Simulation summary

We ran r2SCAN+rVV10 on the (1 1 1) face of cubic La$_3$AlO (Pm$\bar{3}$m, no. 221) and found that its surface energy σ is 1.22 J m⁻².
When the (1 0 1) face of tetragonal Ti$_6$Sn$_2$O (I4/mmm, no. 139) is calculated with r2SCAN, the surface energy σ is 1.38 J m⁻².